DFT results

A (110) slab of Ba2 In1 Zn1 in Fm-3m (11.6 Å film) was studied in r2SCAN+SOC, where its surface energy equals 0.4 J/m².